niobium (Nb) (Im-3m), Cr diffusing interstitially by PBEsol on r2SCAN geometries (remark: the same calculation in r2SCAN missed its lab check) → E<sub>saddle</sub>,max − E<sub>sub</sub> 2.70 eV